Calculated properties

a mean-field microkinetic model on RPBE//rev-vdW-DF2 (worse than guessing on published processes) gives thermal CoSi2 ALD on Co/Si-terminated CoSi2(110) using Co(iPr-dad)2/SiH3N(CH3)2 cycles (doses: 10 Pa for 2 s then 100 Pa for 10 s, with 5 s purges, iPr-dad: 1,4-diisopropyl-1,4-diazabutadiene) (remark: this model missed its lab check; the model has no sink for the precursor's carbon, so any that stays limits growth; no growth of CoSi2, with solid C favoured; that may be false, as this functional puts deposition too far uphill; not yet steady) a net Co deposition per ALD cycle at 200 °C of 0.0072 atoms/nm² and a net Si deposition per ALD cycle at 200 °C of 0.014 atoms/nm².
a mean-field microkinetic model on RPBE//rev-vdW-DF2 (worse than guessing on published processes) predicts that thermal ALD of Co on Co(0001) from Co(tmeda)Cl2, then O2, then NH3 (doses: 10 Pa for 2 s then 100 Pa for 10 s then 100 Pa for 10 s, with 5 s purges, tmeda: tetramethylethylenediamine) (remark: this model missed its lab check; depends on steps whose barriers are unknown; the model has no sink for the precursor's carbon, so any that stays limits growth; no growth of Co; that may be false, as this functional puts deposition too far uphill) has a net Co deposition per ALD cycle at 400 °C of 0.00 atoms/nm².